initially bare bixbyite In2O3(111), after adsorbing 20.3 H per nm² (1.78 nm² cell) was studied in r2SCAN+rVV10 (remark: a rebuilt layer, which a real surface needn't reach; electrons probably enter the slab's conduction band, so it's sensitive to the cell and method; from a provisional projection), where its ⟨ICOHP⟩ of H–O bonds, added H bound to 1 O equals -9.29 eV and its average H–O ICOBI of added H atoms coordinated to 1 O equals 0.77.
Within r2SCAN+rVV10, OH-bearing a-Ta₂O₅ + 1.6 HF(ads)/nm² in a rearranged geometry (1.27 nm² cell) (remark: from a provisional projection; one patch of a glass that a learned potential made) is found to have a ⟨ICOHP⟩ of H–O bonds, added H bound to 1 O of -9.31 eV and an average H–O ICOBI of added H atoms coordinated to 1 O of 0.75.
(101)-oriented anatase-phase TiO₂ with HCl adsorbed on its previously bare surface at an areal density of 5.2 nm⁻² (1.16 nm² cell) was studied in r2SCAN+rVV10 (remark: from a provisional projection), where its ⟨ICOHP⟩ of H–O bonds, added H bound to 1 O equals -9.22 eV and its average H–O ICOBI of added H atoms coordinated to 1 O equals 0.76.
Within r2SCAN+rVV10, HF-adsorbed fluorinated m-ZrO₂(1̄11) (rearranged, with surface F, 0.8 HF/nm²) (1.33 nm² cell) (remark: a rebuilt layer, which a real surface needn't reach; from a provisional projection) is found to have a ⟨ICOHP⟩ of H–O bonds, added H bound to 1 O of -9.49 eV and an average H–O ICOBI of added H atoms coordinated to 1 O of 0.72.
Within r2SCAN+rVV10, AlN(10-10), with one OH on each top Al and one H on each top N, after adsorbing 8.6 HCl per nm² (0.93 nm² cell) (remark: a rebuilt layer, which a real surface needn't reach; from a provisional projection; the starting surface has a lower form) is found to have a ⟨ICOHP⟩ of H–O bonds, added H bound to 1 O of -8.10 eV and an average H–O ICOBI of added H atoms coordinated to 1 O of 0.65.
Within r2SCAN+rVV10, hydroxylated α-Al2O3(0001), with 15.3 bridging OH per nm², after adsorbing 1.5 HF per nm² (1.37 nm² cell) (remark: a rebuilt layer, which a real surface needn't reach; from a provisional projection) is found to have a ⟨ICOHP⟩ of H–O bonds, added H bound to 1 O of -9.13 eV and an average H–O ICOBI of added H atoms coordinated to 1 O of 0.82.
HF-adsorbed bixbyite Y₂O₃(111) (3.1 HF/nm², initially bare) (1.94 nm² cell) was studied in r2SCAN+rVV10 (remark: from a provisional projection), where its ⟨ICOHP⟩ of H–O bonds, added H bound to 1 O equals -9.37 eV and its average H–O ICOBI of added H atoms coordinated to 1 O equals 0.83.